First-principles data

Within MACE-MPA-0+D3(BJ) (machine-learned potential), TaAlBiLiO6 (P4mm) is found to have a mean atomic volume of 12 Å^3/atom.
ordered TiGe0.5Si1.5 (C2) was studied in RPBE (remark: doubtful: it includes the strain energy of another functional's geometry), where its formation energy equals -0.4 eV/atom.
Within PET-MAD-S 1.6 (machine-learned potential), a zirconium dopant on a tungsten site (ZrW) in Mo2W (P-3m1) (1 out of 9) is found to have a substitution energy E_sub of 0.0 eV.
Within revPBE+D3(BJ), MgCdZn3S5 (R3m) is found to have a calculated Eg^dir of 2.072 eV.